compound	space group	case	method	remark	result
reaction Ru(dmpd)2(g) + 28 O3(g) → Ru(s) + 14 CO2(g) + 11 H2(g) + 28 O2(g)	-	dmpd: 2,4-dimethylpentadienyl	ωB97M-V with measured sublimation enthalpies	this method missed its lab check	ΔH_rxn(298 K) -110.41 eV
zincite (ZnO)	-	As atom occupying a Zn lattice site, charge +1, atom: Zn with 4 O at 1.94 to 2.12 Å, 3.2 Å from the defect	r²SCAN	-	ground-state Bader charge of Zn 1.27 e; defect-induced change in the Bader charge on zinc 0.00 e
α-In2Se3/α-In2Se3 bilayer (top layer fourfold side down, bottom layer fourfold side up) undergoing interlayer translation from AcBbA BcCaB to AcBbA CaAbC	-	at -1% biaxial strain, sites lettered from the bottom, anions in capitals	HSE06-D3(BJ) on r²SCAN+rVV10 geometries	not checked against measurements; a layer's own planes slip at some shifts, so it may keep its form only by symmetry	Δ(V_vac,top − V_vac,bottom) 4.7 mV; switchable out-of-plane polarization P_2D (half the absolute change in dipole per area) 0.021 pC/m
3C-SiC	F-43m	Ru on Si's site, neutral, 1e20 defects/cm³	PBEsol (partly with r²SCAN force constants) + T-matrix and Boltzmann transport	the same calculation in r2SCAN missed its lab check; may not be converged in the phonon mesh; from a small supercell, whose images affect the defect strongly	LTC at room temperature with a 20 nm boundary MFP 30.1 W/(m·K); LTC at room temperature with a 100 nm boundary MFP 66.7 W/(m·K); LTC at room temperature with a 1000 nm boundary MFP 108 W/(m·K)
InGaZnO4 in the amorphous state	-	O atom (bonded to 3 In; to 3 In and 1 Ga without the defect; 3.51 Å from the defect) at interstitial H (charge -1; as a hydroxyl; nearest metals Zn at 2.4 Å, Ga at 2.4 Å, Zn at 2.5 Å, In at 2.7 Å and In at 2.8 Å)	r²SCAN	such values missed their lab check; a learned potential made the glass; metals trap two of the electrons, and in HSE06 such forms are almost never as stable as charge +1	¹⁷O quadrupolar coupling constant C_Q 3.03 MHz; asymmetry η_Q of the quadrupole coupling tensor 0.41
cubic diamond (C)	-	Mg in an interstitial position	DD-RSH-CAM	-	minimum Mg–C interatomic distance in charge state +2 1.72 Å; minimum Mg–C interatomic distance in charge state +1 1.71 Å; minimum Mg–C interatomic distance in charge state 0 1.71 Å
a-Si3N4 with 4.3 NH2/nm² and 4.3 NH/nm²	-	reaction [C4H7O2]* + MoCl5 → Cl* + [C4H7O2]MoCl4 at a full inhibitor layer of butanoic acid (bound by nPrCOOH + NH2* → C4H7O2* + NH3; 4.3 per nm²), less one molecule per cell,, 1.16 nm² cell	HSE06-D3(BJ)//r²SCAN+rVV10	not checked against measurements; its edge-sharing tetrahedra may be unusually reactive; one patch of a glass that a learned potential made; the slab has a lower form	ΔE, separated reactants → adsorbed products -0.75 eV
α-quartz SiO2	-	pair made of a C atom occupying an O lattice site and H in an interstitial position, charge -1, C1 symmetry, local vibrational mode: the highest of 2, mainly a stretch of C-H	RPBE at r²SCAN's lattice	-	harmonic frequency ω 3156 cm-1
rutile TiO2 with 2 Ti replaced by In and 1 by Mo in a supercell of 8 formula units	-	lowest arrangement found, stress-free, space group Imm2, the ideal rutile cell's axes a ≤ b	GGA-PBEsol	the same calculation in r2SCAN+rVV10 missed its lab check; the cell is polar, so this may be a frozen ferroelectric's response; undoped rutile TiO2 comes out much too soft	soft-mode wavenumber along a 73 cm-1; ω_soft (E ∥ b) 73 cm-1; frequency of the soft mode polarized along c 68 cm-1; soft-mode share of the a-axis lattice permittivity 0.51; fractional soft-mode contribution to ε_ion along b 0.51; soft-mode fraction of the ionic dielectric constant along c 0.34
a rearranged form of amorphous Al2O3 with OH, after replacing 5.4 OH per nm² by Br	-	1.11 nm² cell	r²SCAN+rVV10	a rebuilt layer, which a real surface needn't reach; one patch of a glass that a learned potential made	vacuum potential energy step change from the unmodified surface, relative to the deep-slab potential 2.76 eV
free-standing GeO2 in the rutile structure (P42/mnm, (001) slab, thickness = 16 cation layers)	-	bare	r²SCAN+rVV10	not checked against measurements	cation layer 7 effective coordination number (layers numbered from the surface, mean of top and bottom) 6.0; cation layer 8 effective coordination number (layers numbered from the surface, mean of top and bottom) 6.0
gas-phase reaction TaCl3(NMe2)2 → TaCl3(NMe2) + NMe2	-	-	ωB97M(2)//PBE0-D3(BJ)	not checked against measurements	bond-breaking enthalpy at 298 K 309.5 kJ/mol
the reaction MoCl2* → MoCl* + Cl* on Si-terminated Mo3Si(110)	-	-	rev-vdW-DF2	-	Mo-Cl bond length in the transition state (breaking bond) 4.00 Å; rigid-slab imaginary frequency at the first-order saddle point, given as a positive number 58 cm-1; Bader charge on the adsorbate in the transition state (net) -0.48 e; ΔE_ZPE‡ for the forward reaction -0.01 eV
clean (10-10)-oriented InN surface	-	reaction Mg(C5H5)2(g) → MgC5H5* + C5H5* (dissociative adsorption; MgC5H5 goes to the N atom and C5H5 to the In atom) at two bonded surface atoms (bare In and bare N), 1.61 nm² cell	r²SCAN+rVV10	this method missed its lab check on barriers; a higher saddle may lie on the way; the saddle covers only a later part of the step; the saddle may be that of another motion	activation energy from an intermediate 0.90 eV; E_TS relative to separated reactants -2.59 eV; reverse barrier from an intermediate 0.11 eV
InP(100)-(2×2), ending in P dimers with one H each	-	band of the P-H stretch of PH bonded to two In and P (4 modes per cell), 1.4 nm² cell	GGA-PBEsol	-	average length of the stretching bonds 1.429 Å
a-In–Ga–Zn–O with cation ratio In:Ga:Zn = 1:2:1	-	O atom (bonded to 1 Ga and 2 Zn at 1.84 to 1.95 Å), defect-free, quenched sample 1	r²SCAN with semicore states	such values missed their lab check; a learned potential made the glass	¹⁷O quadrupolar coupling constant C_Q 5.72 MHz